Calculated properties

| compound | symmetry | system | theory | remark | result |
|---|---|---|---|---|---|
| Bi4NbO8Br | Pbcn | Br vacancy, in the growth that favours it most | r2SCAN with HSE06 band edges | By its imaginary polar vibration the perfect crystal would distort at 0 K, and these numbers are for the undistorted form | E_f(q = +1, E_F = E_VBM) -1.71 eV; E_f(q = 0, E_F = E_VBM) 1.08 eV |
| trigonal magnesium bismuthide | - | substitutional Sc impurity at the Mg site, Wyckoff site 1a, (x, y, z) = (0, 0, 0), atomic chemical potentials minimizing the defect formation energy | r2SCAN+rVV10 with HSE06 band edges | further charges may be stable | E_form (E_F at midgap) 0.10 eV |
| Sc₅Sn₃(0001) surface | P6₃/mcm | outermost layer 2 Sc, subsurface Sc₃Sn₃ and, on the other side, outermost layer Sc₃Sn₃, subsurface 2 Sc | r²SCAN | - | surface energy averaged over both terminations 1.23 J/m^2; average isotropic surface stress (positive = tensile) 0.3 N/m |
| MnP-type palladium monosilicide | Pnma | isolated Sr solute atom | r²SCAN | it replaces Si | enthalpy of dissolution per solute atom at saturation 3.15 eV; volume difference relative to the pure host 17.2 Å³ per solute atom |
| PrVO₃(111) surface | P2₁/c | outermost layer 4 O, subsurface O | r2SCAN+U | - | surface energy γ 1.4 J/m^2 |
| In₀.₅Ca₀.₅Te | Fm3̄m | randomly mixed alloy | r2SCAN+rVV10 | - | enthalpy of mixing 68.2 meV atom⁻¹; ΔH_mix/[x(1 − x)] 0.545 eV per shared site; mass density 5.46 g/cm3; unit-cell volume increase over the Vegard value 1.3 % |
| Sr5Ge2N6 | C2/c | V on Ge's site | r2SCAN with HSE06 band edges | further charges may be stable | zero-phonon energy for hole capture at a centre of charge 0 2.22 eV; reorganization energy for hole capture by the q = 0 defect 0.71 eV; average phonon energy for hole capture in charge state 0 68 meV; lower bound to the Huang-Rhys S factor for hole capture at a centre in charge state 0 10.5; ΔE_b (classical, nonradiative hole capture, q = 0) 0.81 eV; peak photon energy emitted if hole capture by the 0 charge state is radiative 1.51 eV |
| bixbyite indium(III) oxide | Ia3̄ | substitutional Zr impurity at the In site neighboring an In monovacancy | HSE | - | metastable (−1/0) thermodynamic transition level above the valence band edge 1.89 eV; metastable (−1/0) thermodynamic transition level below the conduction band edge 0.71 eV; metastable (−2/−1) thermodynamic transition level above the valence band edge 1.48 eV; metastable (−2/−1) thermodynamic transition level below the conduction band edge 1.13 eV |